formula & space group & case & functional & result \\
\hline
Mo$_{2}$WZrSi$_{4}$ & Pmm2, no. 25 & - & r²SCAN+SOC & electronic density of states near the Fermi level (within about 0.4 eV) 0.489 states/eV per atom \\
MoWTaN$_{3}$ & R3, no. 146 & substitutional Mn impurity at the Mo site, 1 in every 4 substituted & DFT-PBEsol & electronic density of states near the Fermi level (within about 0.4 eV) 0.391 states/eV per atom; spin polarization near the Fermi level -1.55 %; M$_{tot}$ per cell 3.606 μ_B; highest spin moment of any atom 3.216 μ_B \\
RuWO5 & Pmma & - & r²SCAN+rVV10 & electronic density of states near the Fermi level (within about 0.4 eV) 0.188 states/eV per atom \\
ordered Mg$_{0.625}$Hg$_{0.375}$ & P6$_{3}$/mcm, no. 193 & neutral Hg antisite on the Mg site (8-fold site), 32-atom host supercell & DFT-PBE & electronic density of states near the Fermi level (within about 0.4 eV) 0.315 states/eV per atom \\